Computed values

Formula  Space group  Functional  ħω_p [eV]  vF,rms [×10⁵ m/s]  Resistivity–mean free path product (ρλ) [×10⁻¹⁶ Ω m²]  Lowest Drude plasma frequency [eV]  Plasma frequency along the direction where it is highest [eV]  Resistivity scaling figure of merit ρλ for the best axis [×10⁻¹⁶ Ω m²]
TaY2C2  C2/c, no. 15  DFT-r2SCAN  2.39  3.13  28.5  2.14  2.67  23.6
V6Cr5Fe  Immm  DFT-r2SCAN  4.91  3.96  9.09  4.55  5.43  7.63
Mg5ScLa4  P4/mmm, no. 123  DFT-r2SCAN  2.43  3.00  28.0  1.47  2.79  20.8
Al2AgSc  P4/mmm, no. 123  DFT-r2SCAN  5.80  7.30  11.2  5.79  5.81  11.0